* MgPtO3 (No. 182): r2SCAN (remark: doubtful) hole effective mass (harmonic mean over directions) 2.700 m_0
* Be2HgZnTeSe3 (No. 8), +0.8% biaxial strain in the (001) plane: PBEsol hole effective mass (harmonic mean over directions) 0.241 m_0, strain energy 0.917 meV per atom, direction-averaged in-plane stress σip (positive for tension) 0.854 GPa
* Lu2SSe2 (No. 5): r2SCAN hole effective mass (harmonic mean over directions) 0.388 m_0, energy relative to the Immm ordering -3.798 meV per atom
* YGaO3 (No. 74): rMGGAC (remark: doubtful) hole effective mass (harmonic mean over directions) 1.154 m_0
* Pb7Se6Te (No. 160): r2SCAN hole effective mass (harmonic mean over directions) 0.714 m_0
* calcite-type InBO3 (R-3c), -1% uniaxial strain along [1-100]: r2SCAN (remark: doubtful) hole effective mass (harmonic mean over directions) 1.505 m_0
* YScCu2O4 (No. 164), -3.6% biaxial strain in the (0001) plane, other dimensions held: r2SCAN (remark: doubtful) hole effective mass (harmonic mean over directions) 1.498 m_0
* RbCl2 (I4/mmm), +1.5% biaxial strain in the (110) plane: PBEsol hole effective mass (harmonic mean over directions) 1.257 m_0, strain energy 1.167 meV per atom, direction-averaged in-plane stress σip (positive for tension) 0.351 GPa
* ordered Na0.75Li0.25S (No. 38): vdW-DF3-opt2 hole effective mass (harmonic mean over directions) 2.348 m_0
* Pb3SnMgTe5 (R3m), -3% uniaxial strain along [11-20]: vdW-DF2 hole effective mass (harmonic mean over directions) 0.246 m_0
* Cd4HfSiO8 (No. 10): r2SCAN hole effective mass (harmonic mean over directions) 2.589 m_0
* CCl3F (Pnma): PBEsol+D3(BJ) (remark: doubtful) hole effective mass (harmonic mean over directions) 3.572 m_0
* CsMgIrCl6 (No. 149): optB88-vdW (remark: doubtful) hole effective mass (harmonic mean over directions) 3.304 m_0
* C4H10S (No. 1): r²SCAN+D3(BJ) hole effective mass (harmonic mean over directions) 3.961 m_0
* C8H8O2Se2 (No. 2): rVV10 (remark: doubtful) hole effective mass (harmonic mean over directions) 3.300 m_0
* Mg4WTe3O16 (No. 5), -3% biaxial strain in the (001) plane, other dimensions held: PBEsol (remark: doubtful) hole effective mass (harmonic mean over directions) 7.047 m_0